DFT results

Mg3Al2N4 (No. 15), Li_Mg defect | the study of a defect (r2SCAN, against HSE06's band edges, with one trapped carrier's self-interaction removed) | dopant's formation energy in mid-gap: 0.10 eV
ordered inverse spinel zinc orthostannate (No. 91), Li_Zn defect | the study of a defect (r2SCAN+rVV10, against HSE06's band edges, with one trapped carrier's self-interaction removed) | dopant's formation energy in mid-gap: 0.94 eV
CuGaSiSe4 (No. 82), As_Se defect | the study of a defect (r2SCAN, against HSE06's band edges) | dopant's formation energy in mid-gap: 0.62 eV
Cd2Zn2PSe2I (No. 7), Li_Zn defect | the study of a defect (r2SCAN+rVV10, against HSE06's band edges, with one trapped carrier's self-interaction removed) | dopant's formation energy in mid-gap: 1.16 eV
Sr2BiAlO6 (P21/c), Na on Sr's site | the study of a defect (r2SCAN, against HSE06's band edges) | dopant's formation energy in mid-gap: 1.63 eV
Cd2ZnTe3 (No. 9), Na_Cd defect | the study of a defect (r2SCAN+rVV10, against HSE06's band edges) | dopant's formation energy in mid-gap: 0.48 eV
CsSbSe2 (No. 15), Sn_Sb defect | the study of a defect (r2SCAN, against HSE06's band edges, with one trapped carrier's self-interaction removed) | dopant's formation energy in mid-gap: 0.54 eV
ScAlTiO5 (No. 62), Be_Al defect | the study of a defect (r2SCAN, against HSE06's band edges, with one trapped carrier's self-interaction removed) | dopant's formation energy in mid-gap: 2.03 eV
Mg6Pd5HfBr36 (No. 5), Li_Mg defect | the study of a defect (r2SCAN+rVV10, against HSE06's band edges, with one trapped carrier's self-interaction removed) | dopant's formation energy in mid-gap: 0.87 eV
Y3SbO6 (No. 199), Ca_Y defect | the study of a defect (r2SCAN, against HSE06's band edges) | dopant's formation energy in mid-gap: -0.46 eV
KNa3Ga4O8 (No. 81), Zn_Ga defect | the study of a defect (r2SCAN, against HSE06's band edges, with one trapped carrier's self-interaction removed) | dopant's formation energy in mid-gap: 0.52 eV
PbMg4Zn14Sn3Te2O32 (C2), Li on Zn's site | the study of a defect (r2SCAN, against HSE06's band edges, with one trapped carrier's self-interaction removed) | dopant's formation energy in mid-gap: 0.62 eV